Compound; Space group; Method; Remark; Formation energy [eV/atom]
Zr2Ni2Sn; Cmmm, no. 65; SOGGA; -; -0.62
Y6Al2N; Fm-3m, no. 225; revTPSS; doubtful: it includes the strain energy of another functional's geometry; -0.60
SbRh3; Pm-3m, no. 221; PBEsol; -; -0.26
MnCr3Al2B4; Cm, no. 8; PET-OMat-S (machine-learned potential); -; -0.47
In3Al2As2Sb3; Imm2, no. 44; LDA; -; -0.18
Ag2RuBr6; Fm-3m, no. 225; OFR2; not the ground state; -0.28
Ti2MoGe2Si4; C222, no. 21; MACE-MPA-0 (machine-learned potential); -; -0.46
ZrPb2S3Se3; P3m1, no. 156; HSE06+D3(BJ); doubtful: it includes the strain energy of another functional's geometry; -0.62
VTaCO; P-6m2, no. 187; PBEsol; -; -0.87
CaGeF6; R-3, no. 148; PBEsol+D3; -; -3.13
Sn3Si5; R3m; r2SCAN; -; 0.21
TiWP2; P-3m1, no. 164; MACE-MPA-0 (machine-learned potential); -; -0.79
SrNiAuGa; R3m, no. 160; PBEsol; -; -0.45
V2MoAl; P4_2/mmc, no. 131; LDA; -; -0.17
Nb4CN; Cmmm, no. 65; r2SCAN; -; -0.74
Pb3As4; P-43m, no. 215; rev-vdW-DF2; -; 0.19
LiSeS7; Cm, no. 8; r2SCAN+D3(BJ); -; -0.22
Sn3Se2Te; C2/c, no. 15; AM05; doubtful: it includes the strain energy of another functional's geometry; -0.35
In4Al2NAs5; Pm; mBEEF; doubtful: it includes the strain energy of another functional's geometry; -0.30
InGa3AsP3; R3m, no. 160; r2SCAN+SOC; -; -0.44
Na3TeO3F3; R3, no. 146; r2SCAN; -; -2.10
In8As5Sb3; R3m, no. 160; r2SCAN; -; -0.31
Na2HfAs2; P-3m1, no. 164; TPSS; -; -0.60
FeNiZn2; P4/mmm, no. 123; SevenNet-0 (machine-learned potential); doubtful: it relaxed to a cell whose proportions differ from the given one's by over 8%; -0.08